[r²SCAN] fcc Rh Σ9 (114)[1-10] symmetrical tilt grain boundary with Al impurity, substituting for Rh on the boundary plane, one solute atom per 1.23 nm² (remark: this method missed its lab check): E_seg relative to a substitutional site in bulk Rh (negative if bound) = -0.17 eV